First-principles data

We ran HSE06 hybrid DFT on Li on Ga's site in wurtzite GaN (space group P63mc) (in its lowest form at each charge) (remark: not checked against measurements) and found that its ΔE^f (q = -2, E_F = E_v, hydrostatic, ΔV/V_0 = -1.5%) is 29 meV, its ΔE^f (q = -2, E_F = E_v, hydrostatic, ΔV/V_0 = +1.5%) is -39 meV, its ΔE_form (-2% biaxial strain, (001) plane, q = -2, E_F at VBM) is -77 meV, its ΔE_form (+2% biaxial strain, (001) plane, q = -2, E_F at VBM) is -291 meV, its E_form(ε = -1%) − E_form(ε = 0), uniaxial σ ∥ [100], q = -2, E_F = E_V, lowest-energy orientation is -83 meV and its E_form(ε = +1%) − E_form(ε = 0), uniaxial σ ∥ [100], q = -2, E_F = E_V, lowest-energy orientation is -72 meV.
We ran PBE0-D3(BJ)//ωB97X-D3(BJ) on gaseous LaCl3(NCMe) (name: (acetonitrile)trichlorolanthanum) (remark: not checked against measurements) and found that its IE_v is 9.88 eV, its adiabatic ionization energy is 9.17 eV, its VEA is 0.43 eV, its electron affinity (adiabatic) is 1.39 eV and its negative-ion vertical detachment energy is 2.93 eV.
When hexagonal Ru (space group P6_3/mmc, no. 194) (compression ∥ [2-1-10], all other σ_ij = 0) is calculated with r2SCAN meta-GGA, the lowest normal-mode frequency of a small supercell at 10% compression strain (center-of-mass translations omitted, negative for an unstable mode) is 3.18 THz and the lowest normal-mode frequency of a small supercell at 12% compression strain (center-of-mass translations omitted, negative for an unstable mode) is 1.82 THz.
We ran HSE06-D3//r²SCAN+rVV10 on Si2H6 adsorbed on H-terminated Ge(100)-(2×1) with one H per dimer atom (adsorbed as the whole molecule, 0.78 per square nanometre) (remark: not checked against measurements) and found that its energy of adsorption, negative when adsorption is favorable is -0.56 eV.
When the gas-phase reaction Al(NH2)(NMe2)2 → Al(NMe2)2 + NH2 is calculated with a collision-limit estimate on r²SCAN-D4//PBE0-D3(BJ) (remark: not checked against measurements), the maximum possible log10 k∞ at 200 °C, k∞ in s⁻¹ is -27.9, the maximum possible log10 k∞ at 300 °C, k∞ in s⁻¹ is -19.9 and the maximum possible log10 k∞ at 400 °C, k∞ in s⁻¹ is -14.2.
We ran ωB97M-V//ωB97X-D3(BJ) on gaseous YH(OMe)2 (name: hydridodimethoxoyttrium) and found that its weight of H-centered 1s orbitals in the vertical-ionization hole orbital is 68 %, its weight of Y-centered 5s orbitals in the vertical-ionization hole orbital is 11 %, its weight of O-centered 2p orbitals in the vertical-ionization hole orbital is 10 %, its weight of Y-centered 4d orbitals in the vertical-ionization hole orbital is 6 %, its residual weight of the vertically ionized orbital after projecting out the occupied free-atom shells is 4 % and its root-mean-square (RMS) radius of the orbital from which the electron is removed in vertical ionization is 1.7 Å.
We ran HSE06 on r²SCAN geometries on a Ga atom (neighbours O at 1.82, 1.87 and 1.90 Å; nearest metal Zn at 2.74 Å; 2.55 Å from the defect) with the most spin in its sphere at interstitial H (charge 0; as a hydroxyl; nearest metals Ga at 2.4 Å, Zn at 2.5 Å, Ga at 2.6 Å, Zn at 2.7 Å and Zn at 2.8 Å) in non-crystalline Ga-Zn oxide of metal composition Ga:Zn = 1:2 (remark: not checked against measurements; a learned potential made the glass; this method's Ga and In couplings were 30 to 70% too small in two measured radicals; the isotropic part lacks core polarization; this form is never the stable one in HSE06) and found that its A_iso(⁶⁹Ga) is 1839 MHz, its smallest-magnitude principal component of the ⁶⁹Ga HFC tensor is 1770 MHz, its intermediate-magnitude principal component of the gallium-69 hyperfine interaction is 1771 MHz and its largest-magnitude principal value of the ⁶⁹Ga hyperfine tensor is 1976 MHz.
We ran HSE06 hybrid DFT on chlorine substituting for oxygen in amorphous indium zinc oxide with In:Zn = 1:3 (oxygen position formerly bound to indium at 2.08, 2.11 and 2.35 Å and zinc at 2.15 Å, Fermi level at the bottom of the conduction band, relative to half a molecule each of Cl2 and O2) (remark: a learned potential made the glass; not checked against measurements; one site in one model) and found that its formation energy in charge state +1 is 1.46 eV.
We ran r²SCAN+rVV10 on a polar o-phase (Pca21) HfO2 (001) film with 8 layers of metal ions and vacuum on both sides (polar axis ∥ c, H2O coverage of 2 per 26 Å² cell on each face, face signs from as-cut P) (remark: not checked against measurements) and found that its energy of the parent bulk crystal relative to the bulk monoclinic (P21/c) phase is 44.8 meV per cation.
We ran B3LYP-D4/C-PCM on the first intermediate in the aqueous cleavage of the Si-N bond of Si(OPO(OH)2)(OH)2-NHSiH3 (a cluster model of nitride in phosphoric acid) by acid hydrolysis with H3O⁺ (3 further explicit waters, etchant at 1 mol/L, associative path; at this point: adduct) and found that its internuclear distance of the scissile Si–N bond to the leaving group is 1.920 Å.
We ran optB88-vdW//rev-vdW-DF2 on the reaction BHN(CH3)2* → BN(CH3)2* + H* on W(110) (remark: the same calculation in rev-vdW-DF2 missed its lab check) and found that its activation barrier relative to the adsorbed reactant is 0.41 eV.
We ran RPBE//rev-vdW-DF2 on an adsorbed layer of ethylbenzene (PhEt) molecules on the (111) face of Mo (1.55 nm² cell, PhEt: ethylbenzene) (remark: not checked against measurements) and found that its coverage-averaged adsorption energy at 0.6/nm², per adsorbate, negative when stable is -0.07 eV, its coverage-averaged adsorption energy at 1.9/nm², per adsorbate, negative when stable is -0.22 eV, its coverage-averaged adsorption energy at 2.6/nm², per adsorbate, negative when stable is 0.36 eV and its coverage-averaged adsorption energy at 3.9/nm², per adsorbate, negative when stable is 0.70 eV.
We ran r²SCAN on HSE06 geometries on Sn at the Zr position in monoclinic ZrO2 (charge +1, spin 1/2, about C1 symmetry, nucleus: O with 1 Sn at 2.17 Å and 2 Zr at 2.22 to 2.27 Å, with the most spin) and found that its ¹⁷O quadrupole coupling constant is -10.0 MHz and its Voronoi spin population of the atom is 0.652 electrons.
When an In atom (bonded to 5 O; 3.76 Å from the defect) at interstitial H (charge -1; as a hydroxyl; nearest metals In at 2.3 Å, Zn at 2.4 Å, In at 2.5 Å, Zn at 2.5 Å and In at 2.7 Å) in non-crystalline In–Ga–Zn oxide with [In]:[Ga]:[Zn] = 4:1:1 is calculated with r2SCAN meta-GGA (remark: such values missed their lab check, which had only other elements; a learned potential made the glass; it may ionize in a larger cell; metals trap two of the electrons, and in HSE06 such forms are almost never as stable as charge +1), the ¹¹⁵In nuclear quadrupole coupling constant (C_Q) is 152 MHz and the EFG asymmetry parameter η is 0.85.
When CH2CCH(ads) → CH2(ads) + CHC(ads) on RhSi(011) with Si termination, MnP structure type, axes b < a < c is calculated with RPBE//rev-vdW-DF2, the activation barrier relative to the adsorbed reactant is 1.51 eV.
We ran transition-state theory on rev-vdW-DF2//r²SCAN+rVV10 on the reaction N-H* + HfCl4 → N-HfCl3* + HCl on amorphous Si2N2O with 1.7 NH2, 3.4 OH and 3.4 NH per nm² (1.18 nm² cell, gas at 10 Pa) (remark: this method missed its lab check on sticking probabilities; a lower path may exist; includes a surface proton's move; its edge-sharing tetrahedra may be unusually reactive; one patch of a glass that a learned potential made; the slab has a lower form; with estimated vibrations) and found that its log10 of the surface reaction rate constant relative to the adsorbed state, k in s⁻¹, T = 250 °C is -2.5.